First-principles data

compound & symmetry & system & functional & result & experimental value \\
\hline
Ga$_{2}$NP & #156 & carbon-for-phosphorus substitution, 1 out of 9 & DFT-PBEsol & lattice constant a 3.457 Å; lattice constant c 5.795 Å; mean distance from the doped site to its 4 nearest neighbours 1.968 Å; change in volume per atom -3.366 % & - \\
Ti$_{2}$LaLiO$_{6}$ & #25 & - & DFT-r2SCAN & lattice constant a 3.875 Å; lattice constant b 7.747 Å; lattice constant c 3.947 Å & - \\
GeSi2N4 & P21/m & - & DFT-PBEsol & lattice constant a 7.766 Å; lattice constant b 2.976 Å; lattice constant c 7.805 Å & - \\
PtRu$_{2}$ & #155 & gold-for-ruthenium substitution (next to 6 Pt and 6 Ru), 1 out of 16 & DFT-r2SCAN & lattice constant a 4.750 Å; lattice constant c 13.18 Å; mean distance from the doped site to its 12 nearest neighbours 2.769 Å; change in volume per atom 1.278 % & - \\
rock-salt MgO & - & - & DFT-PBE & lattice constant a 4.247 Å; density 3.495 g/cm³; mean distance to the nearest neighbour 2.123 Å; shortest distance between two atoms 2.123 Å & a = 4.211 Å (rock salt), density = 3.58 g/cm³ (Irtran 5) \\
wurtzite GaP & P63mc & Hg substituting for Ga, 1 in 18 & DFT-PBEsol & lattice constant a 3.837 Å; lattice constant c 6.358 Å; mean distance from the doped site to its 4 nearest neighbours 2.483 Å; change in volume per atom 1.019 % & - \\
Sn$_{5}$CdO$_{6}$ & #25 & fluorine-for-oxygen substitution (site 1 of 4), 1 out of 12 & r²SCAN+D3(BJ) & lattice constant a 3.672 Å; lattice constant b 11.73 Å; lattice constant c 4.727 Å; mean distance from the doped site to its 4 nearest neighbours 2.369 Å; change in volume per atom 0.925 % & - \\
Ba$_{2}$H$_{6}$CoO$_{6}$ & #14 & chromium-for-cobalt substitution, 1 out of 4 & DFT-PBE & lattice constant a 6.052 Å; lattice constant b 6.556 Å; lattice constant c 10.26 Å; mean distance from the doped site to its 4 nearest neighbours 2.027 Å; change in volume per atom 1.585 % & - \\